Computed values

amorphous Al0.46Hf0.35Si0.19O1.77 by r2SCAN with HSE06's shift (remark: a learned potential made the glass) -> calculated optical band gap Eg from the Tauc plot 6.015 eV, n(633 nm) 1.790
amorphous B17Si13W70 by DFT-r2SCAN (remark: a learned potential made the glass; this method failed its lab check) -> total thermal conductivity κ at 300 K 4.91 W m-1 K-1, electronic contribution to the thermal conductivity at 300 K 4.39 W m-1 K-1, lattice thermal conductivity κL at 300 K 0.52 W m-1 K-1
amorphous Ge31Sb7Se30Te32 by r2SCAN+rVV10 (remark: a learned potential made the glass) -> vibrational specific heat (harmonic, T = 100 K) 0.194 J g⁻¹ K⁻¹, vibrational specific heat (harmonic, T = 150 K) 0.225 J g⁻¹ K⁻¹, vibrational specific heat (harmonic, T = 200 K) 0.239 J g⁻¹ K⁻¹, vibrational specific heat (harmonic, T = 250 K) 0.246 J g⁻¹ K⁻¹, vibrational specific heat (harmonic, T = 300 K) 0.250 J g⁻¹ K⁻¹, vibrational specific heat (harmonic, T = 400 K) 0.255 J g⁻¹ K⁻¹
amorphous Ge5P15S35Te45 by r2SCAN+rVV10 (remark: a learned potential made the glass; the alloy has partly unmixed; this method failed its lab check; its conductivities tend to be low) -> AF thermal conductivity at 300 K 0.131 W m-1 K-1, thermal diffusivity (300 K) 0.106 mm²/s
amorphous Sb10Se15Te75 by r2SCAN+rVV10 (remark: a learned potential made the glass) -> vibrational specific heat (harmonic, T = 100 K) 0.176 J g⁻¹ K⁻¹, vibrational specific heat (harmonic, T = 150 K) 0.192 J g⁻¹ K⁻¹, vibrational specific heat (harmonic, T = 200 K) 0.199 J g⁻¹ K⁻¹, vibrational specific heat (harmonic, T = 250 K) 0.202 J g⁻¹ K⁻¹, vibrational specific heat (harmonic, T = 300 K) 0.204 J g⁻¹ K⁻¹, vibrational specific heat (harmonic, T = 400 K) 0.206 J g⁻¹ K⁻¹
amorphous Cu59Zr41 by DFT-r2SCAN (remark: a learned potential made the glass) -> dens. 7.61 g/cm3
amorphous In0.77Ga0.17Sn0.06O1.53 by r2SCAN+rVV10 (remark: a learned potential made the glass; this method failed its lab check; its conductivities tend to be low) -> AF thermal conductivity at 300 K 0.813 W m-1 K-1, thermal diffusivity (300 K) 0.322 mm²/s
amorphous Si0.88Zr0.12OxNy (N/(N+O) = 0.78) by r2SCAN+rVV10 (remark: a learned potential made the glass) -> mass density ρm 3.375 g/cm3, modulus of elasticity 207.725 GPa, average cation CN 4.256, mean bond length ⟨d⟩ 1.805 Å, formation energy per atom (E_form) -1.504 eV per atom
amorphous Ge0.5Pb0.5O1.5 by r2SCAN+rVV10 (remark: a learned potential made the glass) -> high-frequency dielectric constant 3.95, zero-frequency dielectric constant 16.5
amorphous In0.7Si0.3O1.65 by r2SCAN+rVV10 (remark: a learned potential made the glass; this method failed its lab check; its conductivities tend to be low) -> kAF (T = 600 K) 0.720 W m-1 K-1
amorphous Si29Sb9Sn8Te54 by r2SCAN with HSE06's shift (remark: a learned potential made the glass; this method failed a lab check: Tauc gap, between like materials) -> calculated optical band gap Eg from the Tauc plot 0.920 eV
amorphous Ge21Se67Sn12 by r2SCAN+rVV10 (remark: a learned potential made the glass) -> high-frequency dielectric constant 6.97, zero-frequency dielectric constant 10.9
amorphous Ta0.51Si0.29La0.15Hf0.05O2.18 by r2SCAN+rVV10 (remark: a learned potential made the glass) -> mass density ρm 6.027 g/cm3, modulus of elasticity 78.605 GPa, average cation CN 5.441, mean bond length ⟨d⟩ 2.011 Å, formation energy per atom (E_form) -3.148 eV per atom
amorphous Si-H (10 at.% H, balance Si, ρ = 2.382 g/cm³) by r2SCAN+rVV10 (remark: a learned potential made the glass) -> calculated pressure 3.5 GPa
amorphous Ge46S40Te14 by r2SCAN+rVV10 (remark: a learned potential made the glass; its conductivities tend to be high) -> κ_min (Cahill-Pohl, 300 K) 0.40 W m-1 K-1, Cahill-Pohl minimum thermal conductivity at high temperature 0.41 W m-1 K-1, vL 3.03 km s⁻¹, shear wave velocity 1.69 km s⁻¹
amorphous Al18Nb6W76 by DFT-r2SCAN (remark: a learned potential made the glass) -> mass density ρm 15.284 g/cm3, mean coordination number 12.59, mean bond length ⟨d⟩ 2.858 Å, formation energy per atom (E_form) 0.282 eV per atom